DFT results

The (0 1 0) surface of iron nickel boride FeNiB2 (space group Pmc21) (3.9 Å thick film) was studied in DFT-PBE (remark: doubtful), where its γ_surf equals 2.6 J m⁻².
Within DFT-PBE, the (100) surface of Zr2Au (space group I4/mmm) (6.6 Å film) is found to have a γ_surf of 1.6 J m⁻².